First-principles data

GeVO4 (space group I41md) by r²SCAN+U and HSE06 (remark: signs depend on the cell's orientation) -> piezoelectric constant d15 2.7 pC/N, piezoelectric constant d31 1.8 pC/N, piezoelectric constant d33 -4.3 pC/N
SrLaPSe (space group R3m) by r²SCAN+rVV10 and r²SCAN (remark: signs depend on the cell's orientation) -> piezoelectric constant d15 -4.3 pC/N, piezoelectric constant d22 0.9 pC/N, piezoelectric constant d31 -0.5 pC/N, piezoelectric constant d33 0.8 pC/N